Computed values

RbZn₂(HPO₄)(PO₄) (P1̄), native zinc interstitial (Znᵢ) | DD-RSH-CAM (remark: further charges may be stable) | E(+2/0) - E_VBM 5.27 eV | E_CBM - E(+2/0) 3.88 eV
ordered SnTe₀.₅S₁.₅ (C2/m), nitrogen dopant on a sulfur site (N_{S}), site 4i at 0.03 0 0.83 | r²SCAN+rVV10 with HSE06 band edges | E(+1/−1) - E_VBM 0.68 eV | E_CBM - E(+1/−1) 0.38 eV
wurtz-stannite Cu₂CdSnS₄, lithium dopant on a cadmium site (Li_{Cd}) | hybrid DFT (HSE06) | E(0/−1) - E_VBM 0.07 eV | E_CBM - E(0/−1) 1.06 eV
cubic AgIn₅S₈, antisite indium on the sulfur sublattice (In_{S}), site 16e at 0.38 0.38 0.38 | r²SCAN with HSE06 band edges (remark: further charges may be stable) | E(+3/+2) - E_VBM 0.85 eV | E_CBM - E(+3/+2) 0.10 eV | E(+2/+1) - E_VBM 0.90 eV | E_CBM - E(+2/+1) 0.05 eV | E(+1/0) - E_VBM 0.94 eV | E_CBM - E(+1/0) 0.01 eV